DFT results

Calculations on Co_3/m-HfO2(-111) with 2.3 terminal OH/nm² and 2.3 bridging OH/nm² (minimum-energy piled-up or vertical arrangement) with r2SCAN+rVV10 yield a shortest Co-Co distance within the cluster of 2.20 Å, a shortest distance to a surface O atom of 1.88 Å, a net Bader charge on the cluster of 0.25 e, a net Hirshfeld spin moment on the cluster of 5.4 μB and an adhesion energy against the free cluster frozen in this shape (positive if bound) of 3.56 eV.